Calculated properties

zircon (ZrSiO4), Y replacing Zr (YZr), charge state 0, total spin 1/2, approximate point group C1 by HSE06 (remark: the defect's images may have set the spin's place) → net spin on all the O atoms 1.03 electrons, net spin on all the Si atoms -0.01 electrons, net spin on all the Y atoms 0.00 electrons, net spin on all the Zr atoms -0.02 electrons
alpha-quartz SiO2 [P3221], complex formed by Sn replacing Si and S replacing O (SnSi–SO), charge state +1, total spin 1/2, approximate point group C1 by r²SCAN on HSE06 geometries → net spin on all the O atoms 0.21 electrons, net spin on all the S atoms 0.80 electrons, net spin on all the Si atoms -0.01 electrons, net spin on all the Sn atoms -0.01 electrons